HgZnSe2 (space group P63mc) was studied in PET-MAD-S 1.6 (machine-learned potential), where its V/N equals 26.1 Å³ per atom.

CoCuTe4 (space group P2_1/c) (+1.5% equibiaxial strain in (001)) was studied in PET-OMAD-S (machine-learned potential), where its strain energy equals 3.757 meV per atom and its average in-plane stress (σ_xx + σ_yy)/2 (tensile > 0) equals 1.812 GPa.

Within DFT-PBEsol, Cd2SSe (space group R-3m) is found to have an enthalpy of formation of -0.50 eV atom⁻¹.

Within DFT-PBE, Ca2Ni2Zn (space group C2/c) is found to have a lattice parameter a of 9.358 Å, a lattice constant b of 5.526 Å, a unit cell dimension c of 7.687 Å and a β (conventional cell) of 102.8 degrees.